DFT results

Formula & Symmetry & System & Theory & Result \\
\hline
Tl$_{2}$Zr$_{2}$SnSe$_{6}$ & #12 & - & r2SCAN+rVV10 & CBM effective mass 2.00 m_0 \\
EuCoTeO$_{6}$ & #163 & 151Eu nuclear gamma resonance (NGR) spectrum & r2SCAN & europium isomer shift referenced to EuF$_{3}$ -0.2 mm/s \\
rhombohedral iron chlorine boracite & - & - & r2SCAN+U & Fe 3d electron count per atom (filled states) 6.2; centroid of the occupied Fe 3d PDOS (E$_{VBM}$ = 0) -3.33 eV; B 2p electron count per atom (filled states) 1.1; centroid of the occupied B 2p PDOS (E$_{VBM}$ = 0) -7.00 eV; O 2p electron count per atom (filled states) 5.0; centroid of the occupied O 2p PDOS (E$_{VBM}$ = 0) -4.80 eV \\
La$_{2}$Mg$_{12}$Pt$_{7}$ & #174 & - & r2SCAN & ρ × λ (worst axis) 23.8 ×10⁻¹⁶ Ω m² \\
Li6PbI8 & Fm-3m & - & r2SCAN+rVV10 & mean Bader atomic volume of lithium 4.4 Å^3; mean Bader atomic volume of lead 25.0 Å^3; mean Bader atomic volume of iodine 49.4 Å^3 \\
Ba$_{5}$Ga$_{2}$Al$_{3}$Sn & #187 & - & r2SCAN & calculated band gap with SOC 0.00 eV \\
Ag2In2Te3S & C2 & - & r2SCAN+rVV10 & compression modulus 45 GPa \\
ordered Sb$_{2}$Se$_{0.75}$S$_{2.25}$ & #2 & - & r2SCAN+rVV10 & elastic modulus c$_{45}$ 0.1 GPa; elastic modulus c$_{46}$ 0.0 GPa; elastic modulus c$_{56}$ 0.1 GPa \\
Sc5Mo2 & I4/mmm & - & r2SCAN & DOS(E$_{F}$) 0.63 per eV per atom \\
IrSi$_{64}$ & #215 & - & r2SCAN & average partial charge on iridium by Bader partitioning -0.98 e; average partial charge on silicon by Bader partitioning 0.02 e \\
YHfSn & P4/nmm & - & r2SCAN & ħω_p (intraband, unscreened) 2.71 eV; lowest bare plasma energy over all polarisations 1.64 eV; ħω of the lowest plasmon 14.42 eV; fraction of incident sunlight absorbed by an opaque specimen 51 %; visible transmittance T$_{vis}$ at a film thickness of 10 nm 26 %; energy width ΔE of the hyperbolic window 0.00 eV \\
Sr$_{4}$CuIn$_{3}$ & #25 & - & r2SCAN & first-neighbor distance r(Cu–In) 2.70 Å; shortest In–In distance 3.04 Å; first-neighbor distance r(Sr–Cu) 3.17 Å; first-neighbor distance r(Sr–In) 3.32 Å \\
Ca$_{4}$LaAg$_{5}$ & #123 & - & r2SCAN & wavelength of the reflectance dip 610 nm; minimum reflectance of the dip 59 % \\
HfZr$_{2}$NiPd$_{3}$As$_{4}$ & #6 & - & r2SCAN & DOS at the Fermi level (SOC included) 0.13 per eV per atom \\
ordered Sr$_{0.5}$Ca$_{0.5}$Br$_{2}$ & #10 & - & r2SCAN & r²SCAN energy gap without spin-orbit interaction 4.96 eV \\
Ni$_{15}$Al$_{4}$Sb & #123 & - & r2SCAN & mean Bader atomic volume of nickel 12.7 Å^3; mean Bader atomic volume of aluminum 5.1 Å^3; mean Bader atomic volume of antimony 15.5 Å^3 \\
Cu3ZnSi & R-3m & - & r2SCAN & elastic modulus c$_{11}$ 204 GPa; elastic modulus c$_{12}$ 102 GPa; elastic modulus c$_{13}$ 56.3 GPa; elastic modulus c$_{33}$ 215 GPa; elastic modulus c$_{44}$ 54.3 GPa; elastic modulus c$_{14}$ -12.7 GPa \\
ZrCoP & #194 & - & r2SCAN & mean Bader atomic volume of zirconium 13.2 Å^3; mean Bader atomic volume of cobalt 13.5 Å^3; mean Bader atomic volume of phosphorus 17.2 Å^3 \\
Mg$_{2}$Zn$_{3}$Ga$_{8}$ & #12 & - & r2SCAN & real part of the dielectric constant at a wavelength of 633 nm -17; imaginary part of the dielectric function at 633 nm 45 \\
UTe2Br2 & C2/m, No. 12 & - & r2SCAN+rVV10 & largest sphere-integrated spin magnetisation 2.15 μB \\
LaYMg$_{2}$Au$_{4}$ & #166 & - & r2SCAN & calculated band gap with SOC 0.00 eV \\
RbK2Mn2F7 & I4/mmm, No. 139 & - & HSE06 & calculated minimum vertical gap between the valence and conduction bands 5.20 eV \\
MgGa6 & P4/nbm & - & r2SCAN & ΔH$_{f}$ -0.01 eV/atom \\
FeTi5N6 & C2/m & - & HSE06 & calculated VBM–CBM gap 0.00 eV \\